First-principles data

[hybrid DFT (HSE06)] pyrite-type GeN2, (001) surface plane, 11.7 Å slab: E_vac − E_CBM = 3.07 eV
[DFT (LDA)] Mg4YCu2 (R-3m), (10-11) surface plane, 12.2 Å slab: vacuum work function = 3.79 eV